Ti2Sn (space group I4/mmm), strained +1.2% in shear between [001] and [100] / rev-vdW-DF2 / density of states within about 0.2 eV of the Fermi level: 1.176 states/eV per atom / mean Fermi velocity: 1.940 10⁵ m/s / energy relative to the unstrained cell: 0.716 meV/atom / shear stress: 1.007 GPa
La2Rh3Ge (space group R-3m), -1.5% equibiaxial strain in (0001) / WC / density of states within about 0.2 eV of the Fermi level: 0.538 states/eV per atom